| formula | symmetry | functional | result |
|---|---|---|---|
| AuInMoS4 | Pca21 | r2SCAN+rVV10 | maximum on-site magnetic moment 1.27 Bohr magnetons; volume magnetization μ_0M 0.00 T; absolute DOS spin polarization at E_F 0.00 %; lowest energy among non-FM spin configurations, referenced to FM -45 meV per magnetic atom |
| MoReC | P63mc | r²SCAN | average volume per atom 11.9 Å³/atom |
| Mg3Ta2N4 | Cmcm | the learned potential PET-MAD, at its own relaxed structure and not DFT's | V_0 (MLIP-relaxed structure) 11.10 Å³/atom; formation energy from a machine learning potential at its own optimized geometries -0.875 eV per atom; ML-potential decomposition energy (negative if stable, all structures relaxed with the same potential) 344 meV per atom |
| Mg3SiPN5 | P1 | r2SCAN+rVV10 | average volume per atom 10.7 Å³/atom |